Computed values

We ran Stillinger-Weber (force field) on the (11-20) surface plane of ZnCd2Se2Te [P3m1] (thickness t = 8.8 Å) and found that its specific surface energy is 0.76 J/m².
When SrZrNb2O8 [C2] is calculated with PBE, the volume per atom is 12.7 Å^3/atom.
When TaW2MoSe8 [Pmm2] is calculated with PBE+D3(BJ), the DOS near EF (about ±0.4 eV) is 0.259 states/eV per atom.
When delafossite PdCoO2 is calculated with PBE, the volume per atom is 10.6 Å^3/atom.
In the lab, Ga (Cmce) shows a work function of 4.32 eV (polycrystal, photoelectric effect). When the (0 0 1) surface plane of gallium-I (thickness t = 13.4 Å) is calculated with RPBE, the vacuum work function is 3.93 eV.
We ran PBE on the (1 1 0) surface plane of ordered Ge0.25Si0.75 [Cmcm] (12.7 Å thick hydrogen-passivated film) and found that its IP is 4.65 eV.
We ran HSEsol on the (11-20) surface plane of Al2CTe [R3m] (thickness t = 12.7 Å) and found that its calculated minimum vertical band gap is 1.151 eV.
When a neutral hafnium antisite on the zirconium site in a sheet of Hf2ZrSeS5 (vs. pure elements, 36 atoms/cell) is calculated with r²SCAN+D3(BJ)+SOC (remark: doubtful: it includes the strain energy of another functional's geometry), the defect formation energy is -0.04 eV.
We ran PBEsol on the (1 0 0) surface plane of ordered Ge0.5Si0.5O2 [Pmn2_1] (thickness t = 5.5 Å) and found that its IP is 8.02 eV.
In experiments on bulk WS2 (3R, R3m), the smallest direct gap is 2.06 eV (77 K, A exciton transition energy, exciton binding not added). We ran rev-vdW-DF2 on a two-dimensional structure of 3R-tungsten disulfide (layer count 2) and found that its calculated minimum vertical band gap is 1.827 eV.
We ran HSEsol on Li2GeSe2S [Cc] and found that its calculated bandgap is 2.60 eV.
When HfTaSi [Ima2] is calculated with SevenNet-l3i5 (machine-learned potential), the K0 is 166 GPa.
We ran PBE on the (100) surface of rutile VO2 [P42/mnm] (11.3 Å film) and found that its magnetization M is 0.33 Bohr magnetons per atom.
As measured, VB2 (P6/mmm) has a work function of 3.98 eV (extrapolated to 0 K from linear high-temperature dependence). When the (11-20) surface plane of AlB2-type vanadium diboride (thickness t = 9.0 Å) is calculated with PBE, the vacuum work function is 5.19 eV.
When a slab cut parallel to the (111) plane of niobium (thickness of about 8 Å, with substitution of the outermost Nb by Ta) is calculated with PBE, the DOS near EF (about ±0.2 eV) is 1.251 states/eV per atom.
When the (10-10) surface plane of RuNi [R-3m] (thickness t = 3.7 Å) is calculated with r2SCAN (remark: doubtful: it includes the strain energy of another functional's geometry), the specific surface energy is 2.79 J/m².